{"compound": "Ti diffusion along the Σ5 (001) twist grain boundary in bcc Mo", "method": "RPBE", "remark": "the same calculation in r2SCAN missed its lab check", "migration barrier of the pair of substitutional Ti and a vacancy on Mo sites (along [310]) [eV]": 1.27, "migration barrier of the pair of substitutional Ti and a vacancy on Mo sites (along [-130]) [eV]": 1.27, "migration barrier of the Ti interstitial or interstitialcy (along [310]) [eV]": 1.26, "migration barrier of the Ti interstitial or interstitialcy (along [-130]) [eV]": 1.26}